Calculated properties

r2SCAN meta-GGA predicts that an added hydrogen atom in amorphous Ta₅₀C₂₅N₂₅ (in one cell, at the highest saddle of the easiest endless path, with nearby atoms Ta 1.76, Ta 1.80, Ta 1.81, N 1.97 Å away, without zero-point energy) (remark: not checked against measurements; the chain of hops may not join up in DFT; for H in metallic glasses such barriers are mostly above the measured ones; a learned potential made the glass) has an overall activation barrier per atom for permeation from H₂ in the gas phase of 1.09 eV and a diffusion barrier of 1.43 eV.